First-principles data

tin selenide in P6₃mc by r²SCAN -> theoretical density 5.33 g/cm3, ΔE vs. competing phases 64 meV atom⁻¹, cohesive energy E_c 3.29 eV per atom, N(E_F) 0.05 per eV per atom [measured: SnSe (Pnma): density = 6.18 g/cm³ (theoretical (fully dense) density), cohesive energy = 619 kJ/mol, or 3.21 eV per atom (heats of formation)]
BaEuAl₄O₈ in P-31m by r²SCAN -> theoretical density 4.60 g/cm3, ΔE vs. competing phases 17 meV atom⁻¹, cohesive energy E_c 6.25 eV per atom
BaPaOF₅ in C2 by r²SCAN -> mean atomic volume 15 Å3/atom
Mn₄Pd₅Sn₄ in P-43m by r²SCAN -> formation energy per atom -0.4 eV per atom